Calculated properties

compound & system & functional & remark & result \\
\hline
amorphous HfO₂ with 6.7 OH/nm² & reaction O-H* + HfCp(NMe2)3 → O-Hf(C5H5)(NMe2)2* + HNMe2 (HfCp(NMe2)3 = (cyclopentadienyl)tris(dimethylamido)hafnium) at a full inhibitor layer of 3-hexyne (bound by hexyne + H* → C6H11*; 2.5 per nm²), 1.19 nm² cell & rev-vdW-DF2//r²SCAN+rVV10 & not checked against measurements; a surface atom is drawn up, over an unknown barrier; one patch of a glass that a learned potential made & energy of the adsorbed products relative to the separated reactants 0.73 eV; reaction energy from the separated reactants to the separated products 0.25 eV \\
non-crystalline SiO₂ & reaction Si-O + HBr → Si-Br + H-O of one molecule with one Si-O bond, at the bond with the lowest transition state found & r²SCAN on r²SCAN+rVV10 geometries & barely checked against measurements; a learned potential made the glass; probably about 0.2 eV too low, to judge by coupled cluster on molecules & barrier to reaction from the molecule's energetically most favourable state beside the bond 0.89 eV \\
clean molybdenum (110) surface & reaction MoO2(acac)2 → MoO(acac)2* + O* (MoO2(acac)2 = bis(acetylacetonato)dioxomolybdenum) at a full inhibitor layer of acetylacetone (enol) (bound by Hacac → C5H7O2* + ½ H2; 3.3 per nm²), 1.54 nm² cell, gas at 10 Pa & transition-state theory on optB88-vdW//r²SCAN+rVV10 & not checked against measurements; from a constrained structure, not a true saddle; the inhibitors move aside, over an unknown barrier; the product can fall back, so it assumes a further step that takes 1 s; the top may be a constrained point on the way into the layer; with estimated vibrations & log10 of the net rate per site in s⁻¹ at 150 °C, for this reaction in the absence of competing ones -12.2; log10 of the net rate per site in s⁻¹ at 250 °C, for this reaction in the absence of competing ones -13.4; log10 of the net rate per site in s⁻¹ at 350 °C, for this reaction in the absence of competing ones -14.2 \\
Ti₂AlN MAX phase & r2SCAN structure & LAK + Boltzmann transport with a constant mean free path & the same calculation in r2SCAN missed its lab check & ordinary R_H at 295 K (H ∥ a, low-field limit, negative if electron-like) -0.083 ×10⁻¹⁰ m³/C; ordinary Hall coefficient R_0 in the low-field limit (T = 295 K, H ∥ c, negative for electrons) -2.20 ×10⁻¹⁰ m³/C; ordinary R_H at 295 K (low-field limit, directional average, negative if electron-like) -0.790 ×10⁻¹⁰ m³/C \\
gas-phase dissociation CuCl(thf)⁺ → CuCl + THF⁺ & thf: tetrahydrofuran & ωB97M-V//ωB97X-D3(BJ) & not checked against measurements; the double hybrid and the other functionals disagree & ΔE of dissociation at 0 K 2.14 eV \\
O adsorbed on Ta(110) & 1.6 O atoms/nm², most stable site & rev-vdW-DF2 & - & perpendicular height of oxygen measured from the outermost atoms of the clean surface 1.13 Å; shortest d(O–Ta) 2.05 Å; atoms-in-molecules (AIM) charge of oxygen -1.20 e \\
CH₂CHC(ads) on Mo₃Si(110) with Si termination & - & rev-vdW-DF2 & - & closest C(ads)–Si(surf) contact 1.85 Å; closest C(ads)–Mo(surf) contact 2.16 Å; r_max(C–C), adsorbate-internal bonds 1.52 Å; intramolecular C–H bond length of the adsorbed species 1.10 Å \\
bare TiN(100) & ordered monolayer of the phosphonic acid C10H6F17O3P (R-PO(OH)2 → RPO3* + H2, R = 1H,1H,2H,2H-perfluorodecyl), 3.74 molecules per nm², 2 per cell & optB88-vdW on rev-vdW-DF2 geometries & this kind of calculation missed its lab check; such changes were mostly too negative; noisy by about 0.05 eV & Φ_coated − Φ_uncoated 2.79 eV \\